{"formula": "amorphous InGaZnO4 of low density (5.53 g/cm³)", "case": "Ga atom (bonded to 4 O at 1.79 to 1.87 Å), defect-free, quenched sample 3", "xc": "HSE06 on r²SCAN geometries", "remark": "such values missed their lab check; a learned potential made the glass", "NQCC C_Q for Ga-71 [MHz]": -17.8}